Simulation summary

Q: What does r²SCAN ΔSCF on r²SCAN+rVV10 geometries give for a Nb atom (bonded to 5 Cl, and to 3 Rh of the surface) of intact adsorbed NbCl5 on bare (111)-oriented rhodium surface (adsorbed at a surface density of 1.01 × 10¹⁴ per cm²) (remark: its lab check passed, but had no case like this; its calibration, in a metal, may not carry over; at best metastable, as a reacted form is lower; less sure for a transition metal in a compound)?
A: The Nb 3d5/2 core-level binding energy relative to EF (calibrated against one experimental peak) is 204.62 eV.

Task: estimate the PBEsol ΔSCF on r²SCAN+rVV10 geometries result for a Nb atom (bonded to 5 Cl, and to O of the surface) of intact adsorbed NbCl5 on OH-terminated amorphous Al₂O₃ (7.2 OH nm⁻²) (adsorbed at a surface density of 0.90 × 10¹⁴ per cm²) (remark: its lab check passed, but had no case like this; one small patch, and a learned potential made the glass; the surface is metastable, as it has a lower form; its calibration, in a metal, may not carry over; less sure, as electrons probably drifted into a level that the hole pulls down; less sure for a transition metal in a compound).
Answer: Nb 3d5/2 XPS binding energy referred to the vacuum level of the surface before adsorption and calibrated to a single measured peak 212.36 eV